Simulation summary

formula, symmetry, system, method, remark, result
β-Si3N4(0001) with a mixed termination of 6.0 NH2 nm⁻² and 6.0 NH nm⁻², -, "etch step (*N)2(*NH)Si(CH3) + HCl(g) → (*N)2(*NH)SiCl + CH4(g) (HCl replacing CH3), 1.50 nm² cell", HSE06-D3(BJ)//r²SCAN+rVV10, -, "calculated band gap of the thin slab before the reaction step, including surface states 4.18 eV; vacuum-referenced highest occupied eigenvalue of the slab prior to the step -4.92 eV; vacuum-referenced lowest unoccupied eigenvalue of the slab prior to the step -0.74 eV; calculated band gap Eg of the thin slab after reaction (surface states included, any gas-phase product removed) 4.36 eV; vacuum-aligned highest occupied level of the product slab, free of gaseous products -5.13 eV; slab LUMO energy vs. vacuum after reaction, with any gas-phase product removed -0.77 eV"
GaN(10-10) with coadsorbed OH (one on each surface Ga) and H (one on each surface N), -, "etch step *Ga + *NH + HF(g) + H2O(g) → *Ga-F + *NH-H + H2O(g) (HF splitting its H-F bond over Ga and NH, with H2O as the proton's relay), 0.99 nm² cell", r²SCAN+rVV10, not checked against measurements; other bonds change too, E_rxn (non-interacting products minus non-interacting reactants) -0.94 eV; energy change on forming the adsorbed products from the separated reactants -1.65 eV; energy required to desorb the volatile reaction product 0.71 eV
ordered Hf0.5Zr0.5O2, "Pc, monoclinic", "Si_Hf-N_O, polar orthorhombic phase, Hf and Zr in alternate (001) planes, charge +2, at a 4-fold site of O, C1 symmetry, local vibrational mode: the 3rd highest of 4, mainly a stretch of O-Si", DFT (r2SCAN), "its lab check passed, but had no case like this", change in harmonic wavenumber when the defect's silicon-28 atom is replaced by silicon-30 -9.4 cm-1; change in harmonic vibrational frequency on ¹⁸O labelling of one ¹⁶O lying 1.65 Å from the Si of the defect -12.2 cm-1
low-density amorphous InGaZnO4 (5.24 g/cm³), -, O atom (of those within 4 Å) whose 1s level changes most at an O vacancy (charge +2), r²SCAN with half a core hole, such values missed their lab check; a learned potential made the glass; some sites aren't minima in HSE06; most sites include a lasting rearrangement of the glass, "centroid energy Ec of the O K-edge X-ray absorption spectrum (integration window 528–548 eV, 1 eV broadening, measured ZnO peak as energy calibrant, largest value for 35 sites) 539.52 eV; 1σ spread of the O K-edge absorption centroid over 35 sites 0.36 eV; center of gravity of the O K-edge absorption between 528 and 548 eV, averaged over the 3 sites with 1 Ga and 2 Zn nearest neighbors (1 eV broadening, calibrated against the experimental ZnO peak) 539.00 eV; center of gravity of the O K-edge absorption between 528 and 548 eV, averaged over the 3 sites with 2 In and 1 Ga nearest neighbors (1 eV broadening, calibrated against the experimental ZnO peak) 538.55 eV; E_centroid (O K-edge XAS, 528–548 eV, 1 eV broadening, calibrated to expt. ZnO peak, avg. of the 3 sites bonded to 2 In + 1 Ga + 1 Zn) 538.52 eV; center of gravity of the O K-edge absorption between 528 and 548 eV, averaged over the 4 sites with 2 In and 1 Zn nearest neighbors (1 eV broadening, calibrated against the experimental ZnO peak) 538.36 eV"
α-cristobalite SiO2(101) with 4.9 single silanols per nm², -, "reaction O-Co(iPr-amd)* + HCOOH → O-Co(O2CH)* + HiPr-amd (co-reactant's ligand exchange; following O-H* + Co(iPr-amd)2 → O-Co(iPr-amd)* + HiPr-amd; the grafted Co is bonded to one O and one OH of the surface; iPr-amd = N,N'-diisopropylacetamidinato), 1.63 nm² cell", r²SCAN+rVV10, this method missed its lab check on barriers; a lower path may exist; the reference surface isn't in its lowest form; the reference surface relaxed to a lower form, "activation energy from the adsorbed state 0.16 eV; apparent activation energy (TS relative to the separated reactants) -0.59 eV; reverse barrier height with respect to the products in their adsorbed state 0.89 eV; energetic span of the reaction path, desorption included (largest rise from any state to a later one) 1.74 eV"
"SiHCl3* → SiHCl2* + Cl* on Br-precovered, Si-terminated tetragonal MoSi2(112) (6.5 Br/nm²)", -, 1.24 nm² cell, harmonic transition-state theory on r²SCAN+rVV10//rev-vdW-DF2, "the same calculation in rev-vdW-DF2 missed its lab check on clean surfaces' barriers; the surface itself rearranges; the layer rearranges into a higher form than its reference, and a lower one may exist; the layer has a lower arrangement that the search missed; the barrier may be too high, as the path starts above the reactants' lowest state; counts from the reactant's rearranged layer; the top may be too high, as its layer is in a higher form than the reactant's", "log10 of the reverse rate constant in s⁻¹ at 300 °C, per site at unit coverages -7.4"
ZnO, -, "Cu_Zn, net spin 2 μB at charge +1 and 1 μB at charge 0", DD-r²SCAN, -, transition level ε(0/+) measured from the VBM 0.55 eV; donor ionization energy (0/+) 2.80 eV
sapphire (Al2O3), -, "Cu_i-La_Al, charge +3, spin 1, about C1 symmetry, nucleus: La with 9 O at 2.12 to 2.89 Å, part of the defect, 4.09 Å from the atom with the most spin", DD-PBE0 on HSE06 geometries, hardly checked against measurements for such a metal; the isotropic part lacks core polarization, isotropic hyperfine constant a_iso of ¹³⁹La 4.91 MHz; anisotropic ¹³⁹La hyperfine coupling constant b (A∥ = a + 2b) 2.61 MHz
monoclinic ZrO2, -, "Cr_Zr, charge 0, spin 1, about C1 symmetry, nucleus: Zr with 7 O at 2.06 to 2.28 Å, 3.27 Å from the atom with the most spin", DD-PBE0 on HSE06 geometries, hardly checked against measurements for such a metal; the isotropic part is numerically unsure by about 3 MHz; the isotropic part lacks core polarization, ⁹¹Zr Fermi contact term A_iso -5.22 MHz
InP, -, N_i, DD-RSH-CAM, a lower state may be missing; a charge may not be stable; this method missed its lab check, transition level ε(+/2+) measured from the VBM 0.21 eV; transition level ε(+/2+) measured down from the CBM 1.24 eV
monoclinic HfO2, P21/c, "Mg on Hf's site next to Ti on Hf's site, in its lowest form at each charge", DD-r²SCAN, its two charges lie on unlike sites or axes; not checked against measurements, transition level ε(2−/0) measured from the VBM 1.75 eV; linear pressure coefficient of ε(0/-2) − E_VBM 12 meV/GPa; pressure coefficient of EC − ε(0/-2) -4 meV/GPa
adsorbed CH2C(CH)NCCHN on Co/Si-terminated CoSi2(110), -, -, rev-vdW-DF2, this method missed its lab check, "ΔEf (vs. CH4(g), NH3(g), H2(g)) 6.31 eV"
reaction MoCl5(g) + 5/2 CH3OH(g) → Mo(s) + 5/2 HCHO(g) + 5 HCl(g), -, -, optB88-vdW//rev-vdW-DF2, "this method missed its lab check, putting depositions too far uphill", ΔEel for the reaction 3.81 eV; reaction Gibbs energy at 200 °C with all gaseous species at partial pressures of 1 bar 0.66 eV; reaction Gibbs energy at 300 °C with all gaseous species at partial pressures of 1 bar 0.14 eV; reaction Gibbs energy at 400 °C with all gaseous species at partial pressures of 1 bar -0.38 eV
gaseous Zr(OMe)4(NHMe2), -, name: (dimethylamine)tetramethoxozirconium, ωB97M-V//ωB97X-D3(BJ), DFT may falsely share the charge between the ion's pieces, energy change on geometry relaxation after vertical ionization of the neutral (cation breaks into loosely associated fragments) -1.38 eV
rutile GeO2, "P42/mnm, tetragonal", "Ag_Ge, net spin 0 μB at charge +1 and 1 μB at charge 0, in a metastable form at charge +1", HSE06 + one-dimensional multiphonon theory, "other routes probably dominate; such values missed their lab check badly, and real capture can be far faster", "direct nonradiative multiphonon hole capture cross section at T = 300 K, initial charge state 0 2.9e-22 cm²; direct nonradiative multiphonon hole capture cross section at T = 150 K, initial charge state 0 4.4e-22 cm²; direct nonradiative multiphonon hole capture cross section at T = 450 K, initial charge state 0 2.2e-22 cm²; Cp (300 K, direct multiphonon capture, defect charge q = 0 before capture) 3e-15 cm³/s; activation energy of the hole capture cross section near 300 K for charge state 0 -0.02 eV"
step CH3OH* → CH3* + OH* on the (10-15) surface of ruthenium precovered with 1.8 (EtCp) per nm², -, 1.69 nm² cell, optB88-vdW//rev-vdW-DF2, "the same calculation in rev-vdW-DF2 missed its lab check on clean surfaces' barriers; only an estimate, as no saddle converged", forward activation barrier from the adsorbed reactant 0.43 eV; reverse barrier referenced to the products adsorbed separately 1.75 eV
amorphous oxide with a metal composition of In:Ga:Zn = 1:1:4, -, "In atom (bonded to 6 O; 3.82 Å from the defect) at an O vacancy holding two H (charge 0; as two H on metals; the missing O was bonded to 2 In and 2 Zn; nearest metals In at 2.0 Å, Zn at 2.1 Å, Zn at 2.2 Å, In at 2.9 Å and Ga at 3.1 Å)", DFT (r2SCAN), not checked against measurements; a learned potential made the glass; with the core hole its sign may differ, initial-state ΔBE(In 1s) vs. the In mean in the defect-free film 0.29 eV; initial-state In 1s core-level shift (CLS) from the same atom's binding energy in the pristine structure -0.06 eV
orthorhombic-phase Hf0.5Zr0.5O2 layer contacted on both sides by tungsten (001), -, "Hf atom (bonded to 5 O at 2.10 to 2.23 Å, 1 F at 2.17 Å and 1 W at 3.74 Å; bonded to the added F; 2.6 Å into the orthorhombic Hf0.5Zr0.5O2 from the electrode's outer plane that the polarization points towards) at F on O's site (2.1 Å into the orthorhombic Hf0.5Zr0.5O2 from the electrode's outer plane that the polarization points towards) in a stack", LAK ΔSCF on r²SCAN geometries, "atoms' shifts narrowly missed their lab check; one small model of the interface; a final state screened by an electron from the metal, up to 1 eV under the poorly screened one; the oxide's binding energies are probably too high", "Hf 4f binding energy relative to gas-phase HfF4 (solid referenced to the Fermi level, gas to the vacuum level) -8.72 eV"
antiferrodistortive SrTiO3, -, "V_O-Mg_Ti, charge +1, spin 1/2, on the O site with 4 Sr and 2 Ti at a mean 2.49 Å, about C1 symmetry, nucleus: Ti with 5 O at 1.76 to 1.95 Å, 1.94 Å from the atom with the most spin", r²SCAN on HSE06 geometries, this charge is never the stable one; some of the distortion may be the host's own, CQ(⁴⁷Ti) 44.8 MHz; local spin population from Voronoi analysis -0.035 electrons
CaMgSi2O6 glass, -, "reaction Si-O + NH3 → Si-NH2 + H-O of one molecule with one Si-O bond, at one 1.68 Å bond picked as typical, with the attacked Si bonded to 4 O, and the leaving O to 2 Si and 1 Ca at angles of 89° and 124° to the bond", r²SCAN+rVV10, "barely checked against measurements; a learned potential made the glass; other bonds change too; probably about 0.2 eV too low, to judge by coupled cluster on molecules; the search is unsure in glasses with a metal; the highest of 2 saddles; includes a lasting rearrangement of the glass", transition-state energy relative to the gas-phase molecule and pristine glass 1.98 eV
clean hexagonal La2O3(0001), -, "ordered monolayer of the thiol C4H10S (R-SH → RS* + H*, R = butyl, H* on a surface anion), 4.99 molecules per nm², 2 per cell", rev-vdW-DF2, this kind of calculation missed its lab check; such changes were mostly too negative; includes a rearrangement of the surface, coating-induced vacuum level shift without band bending -0.07 eV
LiF(100), -, "reaction Li* + THF(g) → Li(THF)* at a top Li atom (originally bonded to 5 F), 1.18 nm² cell", RPBE//r²SCAN+rVV10, not checked against measurements, ΔE of ligand uptake 0.11 eV
orthorhombic ZrSi2, "Cmcm, orthorhombic", "platinum diffusing by the vacancy mechanism, on Zr's site, paired with a vacancy of Zr, axes c < a < b", RPBE on r²SCAN geometries, not checked against measurements; the host rearranges differently round the pair and the lone vacancy, solute–vacancy binding energy (positive = attractive) 0.06 eV
breakdown of COOH already adsorbed on rhodium (100) into CO* and OH*, -, -, RPBE//rev-vdW-DF2, not checked against measurements, reaction energy at infinite separation of the adsorbed species -0.75 eV
TaN, P-6m2, "free-standing 1.3 nm thick (0001) film, 9 atomic layers, both faces Ta-terminated, with 6.7 Cl atoms/nm² adsorbed in an ordered layer on the top face, 300 K, current along [1-100]", DFT (r2SCAN), not checked against measurements; a slightly lower magnetic state may exist; the adsorbed atoms are so close that they probably repel and overlap, "ballistic conductance per unit width 4.76 G₀/nm; Sharvin conductance per unit area 0.284 ×10¹⁵ S/m²; Sharvin conductance per unit area relative to the bulk value 7.93; bulk-normalized conductivity (CRTA, same τ as bulk) 6.46"
H interstitial near the interface of pseudomorphic In0.5Ga0.5As with InP(001), -, "8.9 Å into the In0.5Ga0.5As from interface 1, bonded to 1 As at charge +1, bonded to 1 Ga at charge -1", HISS, one site in one model; shallow levels aren't counted, stable charge state across the In0.5Ga0.5As band gap 1 e
amorphous Ga-Zn oxide (Ga:Zn = 5:1), -, "Zn atom (bonded to 4 O; 3.02 Å from the defect) at interstitial H (charge -1; as H on metal; nearest metals Ga at 1.6 Å, Ga at 2.3 Å, Ga at 2.8 Å, Ga at 2.9 Å and Zn at 3.0 Å)", DFT (r2SCAN), "such values missed their lab check; a learned potential made the glass; usually not the lowest form at this charge; the sign means little, as η is near 1", electric quadrupole interaction constant C_Q(⁶⁷Zn) 11.4 MHz; electric field gradient asymmetry parameter 0.94
amorphous InGaO_x (In/Ga = 1/1), -, "Ga atom (bonded to 4 O at 1.82 to 1.86 Å), defect-free, quenched sample 7", DFT (r2SCAN), such values missed their lab check; a learned potential made the glass, quadrupole interaction constant C_Q of the ⁷¹Ga nucleus -11.6 MHz; electric field gradient asymmetry parameter 0.30
amorphous InZnO_x (In/Zn = 1/2), -, "84 O atoms, defect-free, quenched sample 7", DFT (r2SCAN), not checked against measurements; a learned potential made the glass, "initial-state ΔBE(O 1s), avg. of the 6 atoms bonded to 2 In + 1 Zn vs. avg. of all O -0.19 eV; initial-state ΔBE(O 1s), avg. of the 27 atoms bonded to 2 In + 2 Zn vs. avg. of all O -0.01 eV; initial-state ΔBE(O 1s), avg. of the 3 atoms bonded to 2 In + 3 Zn vs. avg. of all O 0.16 eV; initial-state ΔBE(O 1s), avg. of the 7 atoms bonded to 3 In + 1 Zn vs. avg. of all O -0.06 eV; initial-state ΔBE(O 1s), avg. of the 3 atoms bonded to 3 In + 2 Zn vs. avg. of all O -0.06 eV; initial-state ΔBE(O 1s), avg. of the 28 atoms bonded to 1 In + 3 Zn vs. avg. of all O 0.07 eV"
tetragonal Ru2Al3, "I4/mmm, tetragonal", "isolated [110] wire in vacuum, 1.09 nm in diameter,, 30 atoms per repeat, as Al18Ru12, 300 K, current along the wire", PBEsol on rescaled r²SCAN geometries, "not checked against measurements; functionals differ widely on its moments; its moments gain little, and may vanish with more k-points", conductance in the ballistic limit (Fermi energy shifted by -0.2 eV) 4.42 G₀; conductance in the ballistic limit (Fermi energy shifted by -0.1 eV) 4.08 G₀; conductance in the ballistic limit (Fermi energy shifted by +0.1 eV) 4.78 G₀; conductance in the ballistic limit (Fermi energy shifted by +0.2 eV) 5.56 G₀
O vacancy with added H near the interface of SiO2 on the polar faces of 4H-SiC (model 3), -, "0.8 Å into the amorphous SiO2 from interface 1, the Si face, (0001), of 4H-SiC against SiO2", DFT (r2SCAN), one site in one model; not checked against measurements, binding energy (positive if bound) relative to interstitial H 5.0 Å into the amorphous SiO2 (Fermi level at the VBM of 4H-SiC) 0.68 eV; binding energy (positive if bound) relative to interstitial H 5.0 Å into the amorphous SiO2 (Fermi level at mid-gap of 4H-SiC) 0.68 eV
vapor-phase conversion of SiF4 and BBr3 into SiBrF3 and BBr2F by exchange of ligands, -, -, ωB97M-V//ωB97X-D3(BJ), -, Eckart tunneling correction factor for the highest transition state at 100 °C 1; Eckart tunneling correction factor for the highest transition state at 200 °C 1; Eckart tunneling correction factor for the highest transition state at 300 °C 1; Eckart tunneling correction factor for the highest transition state at 400 °C 1